Computed values

Crystal & Case & Theory & Average Bader charge of Hf [e] & Average Bader charge of Zr [e] & Average Bader charge of O [e] & Average Bader charge of Se [e] \\
\hline
Hf$_{0.5}$Zr$_{0.5}$O$_{2}$:Se in the polar Pca21 orthorhombic phase, 6.25% anion-site substitution & cell and ions relaxed to zero stress, single Hf$_{16}$Zr$_{16}$O$_{60}$Se$_{4}$ SQS cell & r2SCAN+rVV10 & 2.68 & 2.64 & -1.35 & -1.04 \\